Calculated properties

## Hf₀.₅Zr₀.₅O₂ (polar orthorhombic, No. 29) doped with Al and Nb on 12.5% and 12.5% of the cation sites respectively, zero stress, single Hf₁₂Zr₁₂Al₄Nb₄O₆₄ SQS, single domain, axis 1 ∥ long axis, axis 3 ∥ P (fluorite reference)
r2SCAN+rVV10 results
remark: not checked against measurements; uncertain, as one strain is very soft; functionals disagree widely
33 component of the piezoelectric strain tensor d: -4.2 pm/V